Al$_3$GaP$_4$ (P-43m), Al-site Ru ($\mathrm{Ru_{Al}}$), ordered alloy / r2SCAN (remark: the spin is unsure) / unpaired electron number in the q = +1 state 0.0 / unpaired electron number in the q = 0 state 1 / unpaired electron number in the q = -2 state 3 / m$_{loc}$(Ru), q = 0, PAW-sphere projection 0.50 μB / m$_{loc}$(Ru), q = -2, PAW-sphere projection 1.56 μB
Al$_2$SbAs (P-4m2), Al-site Re ($\mathrm{Re_{Al}}$), ordered alloy / r2SCAN+rVV10 (remark: the spin is unsure) / unpaired electron number in the q = +2 state 2 / unpaired electron number in the q = 0 state 0.0 / m$_{loc}$(Re), q = +2, PAW-sphere projection 1.61 μB
Al$_3$InP$_4$ (P-43m), Al-site Ce ($\mathrm{Ce_{Al}}$), ordered alloy / r2SCAN / unpaired electron number in the q = +1 state 0.0 / unpaired electron number in the q = 0 state 1 / m$_{loc}$(Ce), q = 0, PAW-sphere projection 0.95 μB
AlGa$_3$P$_4$ (P-43m), Al-site As ($\mathrm{As_{Al}}$), ordered alloy / r2SCAN / unpaired electron number in the q = +2 state 0.0 / unpaired electron number in the q = +1 state 1 / unpaired electron number in the q = 0 state 0.0 / unpaired electron number in the q = -1 state 1 / m$_{loc}$(As), q = +1, PAW-sphere projection 0.08 μB / m$_{loc}$(As), q = -1, PAW-sphere projection 0.19 μB
Zn$_7$MgSe$_8$ (F-43m), Mg-site As ($\mathrm{As_{Mg}}$), ordered alloy / r2SCAN / unpaired electron number in the q = +2 state 1 / unpaired electron number in the q = +1 state 0.0 / unpaired electron number in the q = 0 state 1 / unpaired electron number in the q = -1 state 0.0 / m$_{loc}$(As), q = +2, PAW-sphere projection 0.07 μB / m$_{loc}$(As), q = 0, PAW-sphere projection 0.35 μB
zinc-blende CdS, interstitial Fe atom ($\mathrm{Fe_{i}}$) / r2SCAN (remark: a lower state may be missing) / unpaired electron number in the q = +3 state 5 / unpaired electron number in the q = +2 state 4 / unpaired electron number in the q = +1 state 3 / m$_{loc}$(Fe), q = +3, PAW-sphere projection 3.69 μB / m$_{loc}$(Fe), q = +2, PAW-sphere projection 3.38 μB / m$_{loc}$(Fe), q = +1, PAW-sphere projection 2.88 μB
antimonselite (Sb$_2$Se$_3$), interstitial Ta atom ($\mathrm{Ta_{i}}$) / r2SCAN+rVV10 (remark: the spin is unsure; a lower state may be missing; the guest may have taken a host atom's site) / unpaired electron number in the q = +2 state 1